First-principles data

r2SCAN on r2SCAN+rVV10 geometries run on pristine TiN (100) facet, C atom (in C4H13N2Si; bonded to 3 H and N; one of 4 alike) of the adsorbed product of the step SiH(NMe2)3 → SiH(NMe2)2* + NMe2*, coverage 0.86 × 10¹⁴ cm⁻² (remark: the program warned about the relaxation's electronic state; the product may have lower forms; the hole is probably overscreened in this small cell; a charge-transfer final state, so the main line may lie higher) finished: Bader charge on C in the core-hole state, including the charge of the hole = -0.80 e, Bader electron gain ΔN of the adsorbate in response to core ionization (overestimates the transferred charge) = 0.72